First-principles data

ordered Sr0.75Ba0.25S (Pm-3m) / rev-vdW-DF2 / volume 29.2 Å³/atom
PdIn (R-3m) / GGA-PBEsol / volume 17.1 Å³/atom
CsPdBr3 (C2/m), (100) in-plane biaxial strain of +3% / GGA-PBEsol / volume 36.9 Å³/atom
In3Ga2B2P7 (R3m) / Hartree-Fock / volume 21.0 Å³/atom
MgSn5 (P-62m), +2.25% uniaxial deformation along [0001] / LDA / volume 25.1 Å³/atom
AlS (aluminum monosulfide) (R-3m) / vdW-DF2 / volume 23.9 Å³/atom
HfTiCoNi (Amm2) / GGA-PBEsol / volume 14.3 Å³/atom
In4NP2As (R3m), at 6 gigapascals / GFN1-xTB (tight binding) / volume 22.5 Å³/atom